- C1 O8 Si3 [C2, monoclinic]: HSE06@PBE theoretical E_gap 7.89 eV
- scandium gallium nitride (Sc2GaN3) [I4/mmm, tetragonal]: GW (G0W0@PBEsol) theoretical E_gap 1.48 eV
- PbZrO3 [Amm2], +1.2% biaxial strain in the (001) plane: HSEsol theoretical E_gap 3.59 eV
- α-GeSe [Pnma], -2.4% biaxial strain in the (100) plane, other dimensions held: HSE06@PBE theoretical E_gap 0.56 eV [expt.: unstrained GeSe (orthorhombic, Pnma): band gap = 1.16 eV]
- intermetallic LuCu5 [F-43m, cubic]: PBEsol theoretical E_gap 0.00 eV
- aluminum phosphide (AlP) [P63mc, hexagonal], on the lattice of AlAs: HSE06 theoretical E_gap 2.79 eV [expt.: unstrained AlP (zinc blende, F-43m): band gap = 2.43 eV (298 K)]
- gallium indium oxide (Ga3InO6) [Cm, monoclinic]: HSE06@PBE theoretical E_gap 3.28 eV [expt.: (In0.25Ga0.75)2O3 (alloy): band gap = 4.55 eV (film)]
- scandium oxide (Sc2O3) [R-3c, rhombohedral]: PBE theoretical E_gap 4.18 eV [expt.: Sc2O3 (Ia-3): band gap = 6.0 eV (approximate)]
- NbCo6Ge6 [P6/mmm], on the lattice of NbRh6Ge6: RPBE theoretical E_gap 0.00 eV
- Bi2Sb2Te3Se3, sheet, -1.6% biaxial strain in its plane: HSE06@PBE theoretical E_gap 0.80 eV
- yttrium indium gallium oxide (Y2InGaO6) [P-6m2, hexagonal]: r²SCAN0 theoretical E_gap 5.00 eV
- gallium aluminum antimonide (Ga3Al2Sb5) [I-4m2, tetragonal]: r²SCAN+D3(BJ) theoretical E_gap 0.61 eV [expt.: Al0.4Ga0.6Sb (alloy, F-43m): band gap = 1.16 eV (300 K, cast ingot, p-type 8.6e17 to 2.8e18 cm-3, optical)]